First-principles data

When a Zn atom (neighbours O at 1.92, 2.13 and 2.14 Å; H at 1.64 Å; nearest metal In at 2.95 Å; 1.64 Å from the defect) at an O vacancy holding one H (charge +1; as H on metal; the missing O was bonded to 1 In, 1 Ga and 2 Zn; nearest metals Zn at 1.8 Å, In at 2.2 Å, Zn at 2.3 Å, Zn at 3.0 Å and Ga at 3.1 Å) in amorphous InGaZnO4 (cooled at 3 K/ps) is calculated with LAK ΔSCF on r2SCAN geometries (remark: not checked against measurements; a learned potential made the glass; without the cell's charged background, about 0.2 eV higher per unit of positive charge), the Zn 2p XPS binding energy shift vs. the mean over Zn atoms in the defect-free film is 0.31 eV.